Hf1 O4 Sn1 in #164 by DFT-LDA → mean electron effective mass 0.43 electron masses